First-principles data

amorphous In-Ga-Zn-O (In:Ga:Zn = 1:3:6), Zn atom (bonded to 4 O; 3.08 Å from the defect) at an O vacancy holding two H (charge +2; as one H on metal and a hydroxyl; the missing O was bonded to 4 Zn; nearest metals Zn at 1.8 Å, Zn at 2.1 Å, Zn at 2.7 Å, Zn at 2.9 Å and Ga at 3.5 Å) by HSE06 on r2SCAN geometries (remark: such values missed their lab check; a learned potential made the glass) => quadrupole coupling C_Q of ⁶⁷Zn -18.8 MHz
a single In adatom on Mo(211) by r2SCAN+rVV10 (remark: the program warned about an electronic state; the slab's magnetism may be an artefact) => energy change on exchange with a surface atom 1.094 eV
amorphous SiO2 with 2.1 OSiMe3 and 2.1 OH groups per nm², one impact of a neutral 50 eV Ar atom, 0° incidence (along the normal), aimed 0.1 Å from the top Si atom, passing an H 1.8 Å above the top at 1.55 Å and another H 1.9 Å above the top at 1.67 Å, slab temperature 0 K by RPBE on r2SCAN geometries (remark: not checked against measurements; a longer run might end differently; one trajectory, not a mean; a learned potential made the glass) => lasting energy change (of the relaxed slab and whatever left it, at rest, over the untouched slab and the free projectile) 4.16 eV
monoclinic ZrO2, substitutional Hf impurity at the Zr site complexed with a substitutional Si impurity at the Zr site, -1 charge state, S = 1/2, symmetry close to C1 by DD-PBE0 on HSE06 geometries => net spin on all the Hf atoms 0.01 electrons, net spin on all the O atoms 0.34 electrons, net spin on all the Si atoms 0.61 electrons, net spin on all the Zr atoms 0.04 electrons
β-ZrF4 (100) surface, ligand transfer F* + SiCl3(CH3) → Cl* + SiFCl2(CH3), which hands Cl to a top Zr atom (originally bonded to 6 F), lateral cell area of 1.54 nm² by transition-state theory on ωB97M-V//r2SCAN+rVV10 (remark: r2SCAN+rVV10 missed its lab check on barriers) => log10 of the rate of crossing the barrier in s⁻¹ (from the gas at 1 Torr, per free site, 150 °C) -3.2, log10 of the rate of crossing the barrier in s⁻¹ (from the gas at 1 Torr, per free site, 250 °C) -2.6, log10 of the rate of crossing the barrier in s⁻¹ (from the gas at 1 Torr, per free site, 350 °C) -2.2, log10 of the rate constant of crossing the barrier in s⁻¹ (from the adsorbed state, 150 °C) 1.1, log10 of the rate constant of crossing the barrier in s⁻¹ (from the adsorbed state, 250 °C) 3.2, log10 of the rate constant of crossing the barrier in s⁻¹ (from the adsorbed state, 350 °C) 4.5
Li-Ga co-doped h-BN-like ZnO (25% Li, 25% Ga of cation sites), constrained to be planar, fully relaxed Zn24Li12Ga12O48 supercell, one special quasi-random structure by r2SCAN+rVV10 => mean Bader charge of Zn 1.31 e, mean Bader charge of Li 0.90 e, mean Bader charge of Ga 1.94 e, mean Bader charge of O -1.36 e
first transition state in the aqueous cleavage of the Si-N bond of Si(OSi(OH)3)(OH)2-NHSiH3 (a cluster model of nitride with silica on it) by water (helped by NH3), 3 further explicit waters, etchant at 1 mol/L, associative path; at this point: Si-O forms and H transfer by B3LYP-D4/C-PCM => Si-N distance (bond to the leaving group) 1.720 Å, magnitude of the imaginary frequency 634 cm-1, Si-O distance (forming bond) 2.130 Å, angle between the forming bond and the bond to the leaving group 85 degrees
the Σ3 (110)/(114)[1-10] asymmetric tilt grain boundary in rock-salt HfN by r2SCAN (remark: not checked against measurements; may include another fault beside the boundary; a lower structure may exist) => excess volume per area 0.51 Å
shorted metal-ferroelectric-metal structure of Pca2_1 Hf0.5Zr0.5O2(111) with Ru(0001) as top and bottom electrodes, 6 cation planes thick, ordered alloy, hcp Ru strained to fit the film, abrupt single-domain model, polarization counted from cubic fluorite, with Sn in place of all the outermost cations at its top interface, polarized away from the top interface, planes counted from the interface that the polarization points away from by r2SCAN+rVV10 (remark: not checked against measurements; the film became distorted at an interface) => mean cation Bader charge in cation plane 1 2.15 e, mean cation Bader charge in cation plane 2 2.67 e, mean cation Bader charge in cation plane 3 2.68 e, mean cation Bader charge in cation plane 4 2.68 e, mean cation Bader charge in cation plane 5 2.67 e, mean cation Bader charge in cation plane 6 2.54 e
the reaction Ir(C2H4)2(acac)* → Ir(C2H4)(acac)* + C2H4* on Ir(100), acac: acetylacetonate by harmonic transition-state theory on r2SCAN+rVV10//rev-vdW-DF2 (remark: the same calculation in rev-vdW-DF2 missed its lab check on barriers; it probably has a faster way to split) => log10 of the forward rate constant in s⁻¹ (200 °C) 11.3, log10 of the forward rate constant in s⁻¹ (300 °C) 11.7, log10 of the forward rate constant in s⁻¹ (400 °C) 12.0, log10 of the backward rate constant in s⁻¹ (300 °C, per site at unit coverages) -0.4, log10 of the reaction probability per collision from the gas (300 °C) 0.0
wurtzite GaN [#186], substitutional Mn impurity at the Ga site complexed with a substitutional P impurity at the N site, defect charge 0, point group C3v by HSE06 at r2SCAN's lattice => bond length P-Mn (at the defect) 2.234 Å
V_O+H complex in a-SnZnO with Sn:Zn = 1:2, average over sites by HISS (remark: a learned potential made the glass; not checked against measurements; leaves out levels buried in the valence band, so may be too shallow; some of its traps are shallow in r2SCAN, and may ionise in a larger cell) => filled Kohn-Sham defect level relative to the conduction band minimum (charge -1) -1.60 eV